Calculated properties

| crystal | space group | theory | result |
|---|---|---|---|
| Pd7Zr3Si4 | C2/m | r2SCAN | volume 15.8 Å3/atom |
| Ag6BaGe2 | P4/mmm | r2SCAN | real part of the dielectric function at 633 nm -3.8; imaginary part of the relative permittivity at 633 nm 17 |